Computed values

isolated slab with 8 metal-atom layers built from bulk ferroelectric Pca21 HfO2 in the (101) orientation, c-axis polarization, NH-for-O substitution on both sides of the slab (1 per side, cell area 36 Å²); HSE06 on r2SCAN+rVV10 geometries (remark: not checked against measurements; it may have no barrier to the lower form; sensitive to the arrangement of H; only metastable; the k-mesh can miss a band edge); IE (positive polar face) 4.94 eV; ionization potential of the negatively polarized surface 6.89 eV; EA of the positively polarized surface 1.44 eV; EA (negative polar face) 3.39 eV; calculated band-gap energy (counting any surface states) 3.50 eV
isolated slab with 6 metal-atom layers built from bulk ferroelectric Pca21 ZrO2 in the (010) orientation, bulk spontaneous polarization along [001], 1×2 surface supercell, clean faces; HSE06 on r2SCAN+rVV10 geometries (remark: not checked against measurements; the k-mesh can miss a band edge); ionization energy (IE) on the side with the higher vacuum energy 8.84 eV; lower of the two faces' vacuum levels minus the valence band edge energy 8.09 eV; electron affinity (E_vac − EC), higher-E_vac face 3.67 eV; electron affinity χ at the face with the lower vacuum level 2.92 eV; calculated band-gap energy (counting any surface states) 5.17 eV
a free-standing (001) film of 6 cation layers cut from monoclinic (P21/c) Hf0.5Zr0.5O2, Hf and Zr in alternate planes, with 1 NH3 taken up on each face per 27 Å² cell; one-shot HSE06 on r2SCAN+rVV10 orbitals and geometries (remark: not checked against measurements; sensitive to the arrangement of H; the k-mesh can miss a band edge); ionization energy (IE) on the side with the higher vacuum energy 6.73 eV; lower of the two faces' vacuum levels minus the valence band edge energy 6.57 eV; electron affinity (E_vac − EC), higher-E_vac face 1.75 eV; electron affinity χ at the face with the lower vacuum level 1.60 eV; calculated band-gap energy (counting any surface states) 4.97 eV